DFT results

Crystal; Symmetry; Functional; CBM effective mass [mₑ]
As₂TeSe₂; C2/m, #12; r2SCAN+rVV10; 0.20
WCr₂Si₆; C222, #21; DFT (r2SCAN); 0.90
ZnGeO3; Pnma; DFT (r2SCAN); 0.26
kawazulite (Bi₂Te₂Se); -; HSE06 + spin-orbit coupling; 0.15
K2ZrTe3O12; R-3m; DFT (r2SCAN); 0.49
LaAgSn₂Te₄; P2/m, #10; r2SCAN+rVV10; 0.26
K₂BO₂(OH); Pnma, #62; DFT (r2SCAN); 0.55
KYbBr3; Cm; r2SCAN+rVV10; 0.40
MnPaPu₂O₈; P1̄, #2; DFT (r2SCAN); 12.00
ThOS; P4/nmm; DFT (r2SCAN); 0.52
La₂PdScO₆; C2/m, #12; DFT (r2SCAN); 2.80
KRuH₂Br₈; C2/m, #12; r2SCAN+rVV10; 1.30
Al₃O₃N; R3̄m, #166; DFT (r2SCAN); 0.39
C₁₄H₁₇N₃S; P1̄, #2; r2SCAN+rVV10; 4.80
CsK₂CdBr₅; I4/mcm, #140; r2SCAN+rVV10; 0.49
InSnS2; P-1; r2SCAN+rVV10; 0.77
Sr2CdBr6; P-3; r2SCAN+rVV10; 0.44
CuSbF₇; Imma, #74; DFT (r2SCAN); 8.40
CsPbScI₆; P312, #149; r2SCAN+rVV10; 24.00
Cs3TlMg2Br8; P-3m1; r2SCAN+rVV10; 1.80
DyAg(C₂O₄)(SO₄)·H₂O; C2/m, #12; r2SCAN+rVV10; 9.10
Ra4PbO5; I4; DFT (r2SCAN); 0.77
CaPaBr₆; C2/m, #12; r2SCAN+rVV10; 6.40
In(SeO₃)F; P2₁/m, #11; DFT (r2SCAN); 0.60
NiCr2O6; P-1; r2SCAN+U; 10.00
RbSrSb; Pnma, #62; r2SCAN+rVV10; 0.23
CaAuScS₃; Cmcm, #63; DFT (r2SCAN); 0.72
copper niobate; P1̄, #2; DFT (r2SCAN); 6.80
Sr3SnN; C2/m; r2SCAN+rVV10; 0.29
lepidocrocite (FeO2H); Cmcm; r2SCAN+U; 3.30
PbIn₂PuO₈; Cmmm, #65; DFT (r2SCAN); 0.96
Tl₃Mn₂SnCl₉; P3̄m1, #164; r2SCAN+U+rVV10; 0.57